Computed values

crystal; symmetry; method; remark; result
GeSe(100) covered by Sr3SnO(100), fit 2; -; r²SCAN+rVV10; this method failed a lab check: work of separation; work of separation 1.05 J/m²
Na3As(0001) covered by RuAl(111); -; r²SCAN+rVV10; -; "shortest distance across 2.37 Å; interface dipole 3.00 eV"
Fm-3m Ir(100) on Fm-3m LiI(100); -; r²SCAN+rVV10; -; "shortest distance across 2.61 Å; interface dipole 2.39 eV"
RuGa2(001)/AlAs(111)A; -; r²SCAN+rVV10 with HSE06 band edges; -; "valence offset (film less substrate) 0.868 eV; conduction offset (film less substrate) -0.522 eV"
hexagonal Co(0001) deposited on hexagonal CdS(0001)A; -; r²SCAN+rVV10 with HSE06 band edges; this method failed a lab check: a barrier's change between two metals on one substrate; "electron barrier 0.798 eV; hole barrier 1.39 eV"
monoclinic InB3O6 (021) surface; C2; r2SCAN; -; surface energy 0.92 J/m2
TiS2(0001) covered by BaAl2O4(0001); -; r²SCAN+rVV10; -; "work of separation 0.415 J/m²; shortest distance across 2.70 Å; interface dipole 0.156 eV"
BaHfN2(001)/tetragonal BaTiO3(100); -; r²SCAN+rVV10 with HSE06 band edges; -; "valence offset (film less substrate) 0.958 eV; conduction offset (film less substrate) -0.184 eV"
Re(0001) deposited on Te2O5(001); -; r²SCAN+rVV10 with HSE06 band edges; this method failed a lab check: a barrier's change between two metals on one substrate; "electron barrier 0.716 eV; hole barrier 2.62 eV"
P-4m2 AlGaAs2(112) [zincblende (110)] on P63/mmc MoS2(0001); -; r²SCAN+rVV10 with HSE06 band edges; -; "valence offset (film less substrate) 0.218 eV; conduction offset (film less substrate) 0.522 eV"
Li2O(111)/BAs(111)B; -; r²SCAN+rVV10 with HSE06 band edges; -; "valence offset (film less substrate) -4.76 eV; conduction offset (film less substrate) 0.155 eV"
ZnO/Mg0.25Zn0.75O on Mg0.125Zn0.875O(10−10); -; HSE06+SOC; -; "electron barrier from the first layer into the second 0.314 eV; calculated first layer's gap 2.47 eV; calculated second layer's gap 3.02 eV"
Cu2O(111) covered by AlN(10-10); -; r²SCAN+rVV10; -; "work of separation 2.66 J/m²; shortest distance across 1.79 Å; interface dipole -0.191 eV"
CaBiO2I; I4mm; r²SCAN+rVV10; -; "shear modulus 29 GPa; Young's modulus 73 GPa"
La4O4Se3(010) covered by CaSe(100), fit 2; -; r²SCAN+rVV10; -; "work of separation 0.782 J/m²; shortest distance across 2.35 Å; interface dipole 1.17 eV"
NaCl(100) covered by Pd4Se(001); -; r²SCAN+rVV10; -; "shortest distance across 2.54 Å; interface dipole 1.25 eV"
BiRe/a-ZrO2 stack; -; r2SCAN; "a learned potential made the glass; this method failed a lab check: effective work function on HfO₂"; effective work function 4.29 eV
hexagonal CdS(10-10)/MgF2(110); -; r²SCAN+rVV10 with HSE06 band edges; -; "valence offset (film less substrate) 4.24 eV; conduction offset (film less substrate) -3.20 eV"
NaMgF3(010) covered by SrTl(110); -; r²SCAN+rVV10; -; "shortest distance across 2.44 Å; interface dipole 0.790 eV"
LaP(100) covered by cubic GaN(110), fit 2; -; r²SCAN+rVV10; -; "work of separation 1.86 J/m²; shortest distance across 2.42 Å; interface dipole 1.14 eV"
Fe3Ni12Zn; P4/mmm; r2SCAN; -; formation energy -0.13 eV/atom
tetragonal ordered Hf0.5Ti0.5N; P4/mmm; r2SCAN; -; "shear modulus 182 GPa; Young's modulus 451 GPa"
SnSb2Te4(0001) covered by trigonal Si3N4(10-10); -; r²SCAN+rVV10; -; "work of separation 0.862 J/m²; shortest distance across 2.05 Å; interface dipole -0.0762 eV"
tetragonal Ru5Zr2SiB2; P4/mbm; r2SCAN; -; net magnetic moment 0.00 μB/atom